Calculated properties

compound, system, theory, remark, result
CH2NH_ads → CHNH_ads + H_ads on silicon-terminated CoSi2(111), -, rev-vdW-DF2, not checked against measurements, reaction energy at infinite separation of the adsorbed species 0.10 eV
first transition state in the aqueous cleavage of the Si-F bond of SiH(SiH3)2-F (a cluster model of silicon after a halogen's etch) by OH⁻, "3 further explicit waters, etchant at 1 mol/L, associative path; at this point: Si-O forms and 2 H transfers", ωB97M-V/SMD//B3LYP-D4, -, WBI of the Si–F bond to the leaving group 0.53; intrinsic atomic orbital (IAO) charge on the Si center 0.72 e; charge of the departing F atom in the intrinsic atomic orbital basis -0.63 e; Si-O Wiberg bond order (forming bond) 0.14